CeReH9 (space group P63/mmc) was studied in DFT-r2SCAN, where its small-sphere absorption in water over the 400–700 nm range equals 4.1 μm²/μm³ and its small-sphere absorption in water over the 700–1350 nm range equals 10 μm²/μm³.

Ag5BiSe6 (space group C2/m, No. 12) was studied in DFT-r2SCAN, where its small-sphere absorption in water over the 400–700 nm range equals 22 μm²/μm³ and its small-sphere absorption in water over the 700–1350 nm range equals 6.7 μm²/μm³.

Within DFT-r2SCAN, TaNbPtAu (space group P4mm) is found to have a small-sphere absorption in water over the 400–700 nm range of 10 μm²/μm³ and a small-sphere absorption in water over the 700–1350 nm range of 4.6 μm²/μm³.

Within DFT-r2SCAN, CaMgPt2P2 (space group Pmc2_1, No. 26) is found to have a small-sphere absorption in water over the 400–700 nm range of 9.4 μm²/μm³ and a small-sphere absorption in water over the 700–1350 nm range of 2.7 μm²/μm³.

Y6Te2Se (space group C2/m, No. 12) was studied in r2SCAN+rVV10, where its small-sphere absorption in water over the 400–700 nm range equals 23 μm²/μm³ and its small-sphere absorption in water over the 700–1350 nm range equals 7.3 μm²/μm³.

LaPd12Bi3 (space group P4/mmm, No. 123) was studied in DFT-r2SCAN, where its small-sphere absorption in water over the 400–700 nm range equals 14 μm²/μm³ and its small-sphere absorption in water over the 700–1350 nm range equals 4.4 μm²/μm³.

Within DFT-r2SCAN, Ta6W2Mo (space group C2/m, No. 12) is found to have a small-sphere absorption in water over the 400–700 nm range of 13 μm²/μm³ and a small-sphere absorption in water over the 700–1350 nm range of 5.2 μm²/μm³.

Sc3P2Te (space group P-3m1, No. 164) was studied in DFT-r2SCAN, where its small-sphere absorption in water over the 400–700 nm range equals 11 μm²/μm³ and its small-sphere absorption in water over the 700–1350 nm range equals 8.1 μm²/μm³.

Ca2Pt4CuSb3 (space group P-4m2) was studied in DFT-r2SCAN, where its small-sphere absorption in water over the 400–700 nm range equals 21 μm²/μm³ and its small-sphere absorption in water over the 700–1350 nm range equals 8.2 μm²/μm³.

Sr2Pd6InGe (space group C2/m, No. 12) was studied in DFT-r2SCAN, where its small-sphere absorption in water over the 400–700 nm range equals 18 μm²/μm³ and its small-sphere absorption in water over the 700–1350 nm range equals 7.8 μm²/μm³.

La2NiAu3Al4 (space group P-4m2, No. 115) was studied in DFT-r2SCAN, where its small-sphere absorption in water over the 400–700 nm range equals 22 μm²/μm³ and its small-sphere absorption in water over the 700–1350 nm range equals 6.7 μm²/μm³.

Within DFT-r2SCAN, ScMgRhAu (space group F-43m, No. 216) is found to have a small-sphere absorption in water over the 400–700 nm range of 27 μm²/μm³ and a small-sphere absorption in water over the 700–1350 nm range of 4.2 μm²/μm³.

Within DFT-r2SCAN, Hf2Ni3Al (space group P6_3/mmc, No. 194) is found to have a small-sphere absorption in water over the 400–700 nm range of 13 μm²/μm³ and a small-sphere absorption in water over the 700–1350 nm range of 5.0 μm²/μm³.

Within DFT-r2SCAN, U2CoC2H (space group Immm) is found to have a small-sphere absorption in water over the 400–700 nm range of 13 μm²/μm³ and a small-sphere absorption in water over the 700–1350 nm range of 5.9 μm²/μm³.

CaMg4Rh2 (space group P4_2/mnm, No. 136) was studied in DFT-r2SCAN, where its small-sphere absorption in water over the 400–700 nm range equals 20 μm²/μm³ and its small-sphere absorption in water over the 700–1350 nm range equals 5.1 μm²/μm³.

CrRh4Ir (space group Cmmm) was studied in DFT-r2SCAN, where its small-sphere absorption in water over the 400–700 nm range equals 7.3 μm²/μm³ and its small-sphere absorption in water over the 700–1350 nm range equals 2.2 μm²/μm³.

HfMnNi6 (space group P4/mmm, No. 123) was studied in DFT-r2SCAN, where its small-sphere absorption in water over the 400–700 nm range equals 10 μm²/μm³ and its small-sphere absorption in water over the 700–1350 nm range equals 3.7 μm²/μm³.

Within DFT-r2SCAN, Mg2Pt4Zn3 (space group C2/m, No. 12) is found to have a small-sphere absorption in water over the 400–700 nm range of 22 μm²/μm³ and a small-sphere absorption in water over the 700–1350 nm range of 5.2 μm²/μm³.

Mg2RhIrSn4 (space group Amm2, No. 38) was studied in DFT-r2SCAN, where its small-sphere absorption in water over the 400–700 nm range equals 13 μm²/μm³ and its small-sphere absorption in water over the 700–1350 nm range equals 5.0 μm²/μm³.

Within r2SCAN+rVV10, AuNb2Te4 (space group P3m1) is found to have a small-sphere absorption in water over the 400–700 nm range of 8.9 μm²/μm³ and a small-sphere absorption in water over the 700–1350 nm range of 2.3 μm²/μm³.

Within DFT-r2SCAN, La2Al2Ge2C (space group C2/m) is found to have a small-sphere absorption in water over the 400–700 nm range of 9.4 μm²/μm³ and a small-sphere absorption in water over the 700–1350 nm range of 3.1 μm²/μm³.

Ir4Ga8B (space group I4_1/acd, No. 142) was studied in DFT-r2SCAN, where its small-sphere absorption in water over the 400–700 nm range equals 7.7 μm²/μm³ and its small-sphere absorption in water over the 700–1350 nm range equals 2.9 μm²/μm³.

ScMg3Pd12 (space group P4/mmm) was studied in DFT-r2SCAN, where its small-sphere absorption in water over the 400–700 nm range equals 16 μm²/μm³ and its small-sphere absorption in water over the 700–1350 nm range equals 6.6 μm²/μm³.

Pd2CuZn (space group Fm-3m) was studied in DFT-r2SCAN, where its small-sphere absorption in water over the 400–700 nm range equals 21 μm²/μm³ and its small-sphere absorption in water over the 700–1350 nm range equals 5.1 μm²/μm³.

Within DFT-r2SCAN, Ag3Zn2In2 (space group P-1, No. 2) is found to have a small-sphere absorption in water over the 400–700 nm range of 8.8 μm²/μm³ and a small-sphere absorption in water over the 700–1350 nm range of 2.6 μm²/μm³.

BaCaAu4In2 (space group R-3m) was studied in DFT-r2SCAN, where its small-sphere absorption in water over the 400–700 nm range equals 31 μm²/μm³ and its small-sphere absorption in water over the 700–1350 nm range equals 4.5 μm²/μm³.

Within DFT-r2SCAN, ScHfAu6 (space group Pmm2, No. 25) is found to have a small-sphere absorption in water over the 400–700 nm range of 19 μm²/μm³ and a small-sphere absorption in water over the 700–1350 nm range of 6.0 μm²/μm³.

Within DFT-r2SCAN, GdCdSn2 (space group P4/mmm, No. 123) is found to have a small-sphere absorption in water over the 400–700 nm range of 15 μm²/μm³ and a small-sphere absorption in water over the 700–1350 nm range of 3.7 μm²/μm³.

Within DFT-r2SCAN, LaSc3Al4 (space group Pmma) is found to have a small-sphere absorption in water over the 400–700 nm range of 14 μm²/μm³ and a small-sphere absorption in water over the 700–1350 nm range of 4.6 μm²/μm³.

Within DFT-r2SCAN, Pd6AlTe (space group P4/mmm, No. 123) is found to have a small-sphere absorption in water over the 400–700 nm range of 13 μm²/μm³ and a small-sphere absorption in water over the 700–1350 nm range of 3.5 μm²/μm³.

Within DFT-r2SCAN, Y2FeZnC (space group P4/mmm, No. 123) is found to have a small-sphere absorption in water over the 400–700 nm range of 15 μm²/μm³ and a small-sphere absorption in water over the 700–1350 nm range of 8.0 μm²/μm³.

Zr3GeC (space group Cmcm) was studied in DFT-r2SCAN, where its small-sphere absorption in water over the 400–700 nm range equals 14 μm²/μm³ and its small-sphere absorption in water over the 700–1350 nm range equals 6.8 μm²/μm³.